Calculated properties

When the Li-Mg-Ga compound Li$_{2}$MgGa (F-43m, No. 216) is calculated with PBEsol, the resistivity at 300 K of a square wire 8 nm wide is 23.0 μΩ cm.
When Ta$_{2}$GaC MAX phase is calculated with PBEsol with the coupling to phonons, the Sommerfeld coefficient γ is 5.10 mJ/(mol K²).
When Cd1 Li2 O4 Si1 (I-42m, No. 121) is calculated with HSE06, the calculated least direct gap is 5.08 eV.
When La$_{2}$Cu$_{2}$I (lanthanum copper iodide) (P-6m2, No. 187) is calculated with phonons alone in r2SCAN, at 300 K, the mean free path of electrons at 300 K in r2SCAN is 3.0 nm.
When Mg6PdAl2 (P-62m) is calculated with r2SCAN, the formation energy is -0.19 eV/atom.
We ran PBEsol on LiPdH (lithium palladium hydride) (P4/mmm, No. 123) and found that its volume is 9.9 Å³/atom.
We ran PBEsol with the coupling to phonons on MoGaGe (molybdenum gallium germanide) (I4mm, No. 107) and found that its Sommerfeld coefficient γ is 6.42 mJ/(mol K²).
We ran PBEsol on the Sc-Mg-Rh compound ScMgRh$_{2}$ (Fm-3m, No. 225) and found that its resistivity at 300 K is 5.1 μΩ cm.